{"compound": "Au2AgPS4", "space_group": "I-42m, tetragonal", "method": "r²SCAN", "formation energy [eV per atom]": -0.09}
{"compound": "CoMo2", "space_group": "I4/mcm, tetragonal", "method": "PET-OMat-S (machine-learned potential)", "bulk modulus [GPa]": 243}